First-principles data

H-passivated Si(100)-2×1 surface (one H per dimer atom) relative to amorphous SiO₂ with 4.1 OH groups per nm², initial uptake of HfCl4 after the inhibitor butylphosphonic acid (100 Pa; a layer with a one-molecule gap in each cell wherever it stays), precursor gas at 10 Pa | transition-state theory on optB88-vdW//r²SCAN+rVV10 (no better than guessing on published processes) (remark: r2SCAN+rVV10 missed its lab check on sticking probabilities; first steps on ideal surfaces, not a film's selectivity; one patch of a glass that a learned potential made; the slab has a lower form; this approach missed its lab check on selectivity; uptake on SiO2 may be too high) | log10 uptake rate ratio (H-terminated Si/SiO₂) at 150 °C: -4.9 | log10 uptake rate ratio (H-terminated Si/SiO₂) at 250 °C: -4.7 | log10 uptake rate ratio (H-terminated Si/SiO₂) at 350 °C: -4.5